When tetragonal AgZnNbO$_4$ (space group #82) ((001) plane strained biaxially by -0.75%) is calculated with DFT-HSE06, the unit-cell edge length a is 5.185 Å, the lattice parameter c is 8.773 Å, the ρ is 4.649 g cm⁻³, the average distance from each atom to its closest neighbor is 1.937 Å, the shortest Ag–X distance (X in the first shell) is 2.392 Å and the longest Ag–neighbour distance in the first coordination sphere is 2.392 Å. When TiRh4Al5 (space group P4/mmm) is calculated with DFT-r2SCAN, the unit-cell edge length a is 2.955 Å, the lattice parameter c is 15.81 Å, the ρ is 7.152 g cm⁻³, the average distance from each atom to its closest neighbor is 2.593 Å, the shortest Al–X distance (X in the first shell) is 2.561 Å and the longest Al–neighbour distance in the first coordination sphere is 2.991 Å. We ran DFT-r2SCAN on cotunnite hafnia ((001) plane strained biaxially by -3%) and found that its unit-cell edge length a is 5.353 Å, its b is 3.201 Å, its lattice parameter c is 6.601 Å, its ρ is 12.36 g cm⁻³, its average distance from each atom to its closest neighbor is 2.130 Å and its shortest Hf–X distance (X in the first shell) is 2.099 Å. When unstrained HfO2 (phase not stated) is measured, the density is 10.01 g/cm³. When rhombohedral CoNi$_3$GeSi$_3$ (space group #146) is calculated with DFT-r2SCAN, the unit-cell edge length a is 6.338 Å, the lattice parameter c is 7.783 Å, the ρ is 7.210 g cm⁻³, the average distance from each atom to its closest neighbor is 2.344 Å, the shortest Ni–X distance (X in the first shell) is 2.341 Å and the longest Ni–neighbour distance in the first coordination sphere is 2.810 Å. When tetragonal Sc$_5$InN$_6$ (space group #123) ((001) plane strained biaxially by -3%) is calculated with DFT-r2SCAN, the unit-cell edge length a is 3.109 Å, the lattice parameter c is 13.93 Å, the ρ is 5.225 g cm⁻³, the average distance from each atom to its closest neighbor is 2.198 Å, the shortest N–X distance (X in the first shell) is 2.198 Å and the longest N–neighbour distance in the first coordination sphere is 2.422 Å. When TaMo3S7Se (space group P3m1) is calculated with r²SCAN+D3(BJ), the unit-cell edge length a is 3.224 Å, the lattice parameter c is 24.77 Å, the ρ is 5.750 g cm⁻³ and the average distance from each atom to its closest neighbor is 2.428 Å. We ran HSE06+D3 on triclinic C$_{18}$H$_{10}$F$_6$ (space group #2) (at a pressure of 6 GPa) and found that its unit-cell edge length a is 6.443 Å, its b is 6.316 Å, its lattice parameter c is 6.971 Å, its ρ is 2.034 g cm⁻³, its average distance from each atom to its closest neighbor is 1.189 Å and its shortest F–X distance (X in the first shell) is 1.339 Å. We ran DFT-r2SCAN on rhombohedral Sc$_2$InGa$_2$N$_5$ (space group #160) (at a pressure of 1.5 GPa) and found that its unit-cell edge length a is 3.136 Å, its lattice parameter c is 38.13 Å, its ρ is 6.353 g cm⁻³ and its average distance from each atom to its closest neighbor is 2.195 Å.